Computed values

Q: What does r2SCAN+rVV10 give for Pb₂InTe₂I [Cmcm, #63]?
A: The B0 is 24 GPa.

Q: What does DFT (r2SCAN) give for Tm₂V₆₁C₆₀H₃ [C2/m, #12]?
A: The D_calc is 6.06 g/cm3 and the total DOS at the Fermi energy is 0.495 per eV per atom.

Task: estimate the DFT (r2SCAN) result for rhombohedral LaAlO3 [R-3c].
Answer: shear modulus G 110 GPa and Young's modulus 280 GPa

Task: estimate the r2SCAN+rVV10 result for Na2HgTe [Fm-3m].
Answer: average volume per atom 27 Å³ per atom

Q: What does DFT (r2SCAN) give for Ti₃W₂C₄N [R-3m, #166]?
A: The magnetic moment per atom is 0.0 μB per atom.

Q: What does DFT (r2SCAN) give for KB₂C₄N₂ [P-6m2, #187]?
A: The average volume per atom is 17 Å³ per atom.

Task: estimate the hybrid DFT (HSE06) result for SiC [P6cc, #184].
Answer: magnetic moment per atom 0.0 μB per atom

Q: What does HSEsol give for La₃GdW₆O₂₄ (lanthanum gadolinium tungsten oxide) [P1, #1]?
A: The formation enthalpy is -2.7 eV per atom.

Task: estimate the r2SCAN+rVV10 result for B₄AsP₃ [I-42m, #121].
Answer: shear modulus G 164 GPa and Young's modulus 370 GPa

Q: What does DFT (r2SCAN) give for Cu3SeI2 [Imm2]?
A: The D_calc is 5.84 g/cm3, the signed distance to the hull of all other phases (positive above) is 27 meV per atom, the crystal binding energy relative to isolated atoms is 2.98 eV per atom and the total DOS at the Fermi energy is 0.56 per eV per atom.

Q: What does SCAN give for Pb₂GeO₆ [Pbcn, #60]?
A: The D_calc is 8.72 g/cm3 and the total DOS at the Fermi energy is 0.01 per eV per atom.

Task: estimate the PBE0 result for Ba₂₃Sr₆CuO₃₀ (barium strontium copper oxide) [P1, #1].
Answer: signed distance to the hull of all other phases (positive above) 35 meV per atom